DFT results

a-InGaZnO<sub>4</sub>, Ga atom (bonded to 4 O; 3.02 Å from the defect) at an O vacancy (charge +2; the missing O was bonded to 1 In, 1 Ga and 2 Zn; nearest metals Zn at 2.2 Å, Zn at 2.4 Å, In at 2.4 Å, Ga at 3.0 Å and In at 3.6 Å) by HSE06 on r²SCAN geometries (remark: such values missed their lab check; a learned potential made the glass; includes a lasting rearrangement of the glass) => quadrupole coupling C_Q of ⁷¹Ga 34.1 MHz
a-Ga<sub>2</sub>O<sub>3</sub>, Ga atom (bonded to 5 O; 3.48 Å from the defect) at an O vacancy (charge +2; the missing O was bonded to 3 Ga; nearest metals Ga at 2.2 Å, Ga at 2.4 Å, Ga at 2.7 Å, Ga at 3.4 Å and Ga at 3.5 Å) by HSE06 on r²SCAN geometries (remark: such values missed their lab check; a learned potential made the glass) => quadrupole coupling C_Q of ⁷¹Ga -10.4 MHz